Calculated properties

crystal	symmetry	functional	average electron effective mass [m_0]
SnSiC₂	No. 156	WC	0.33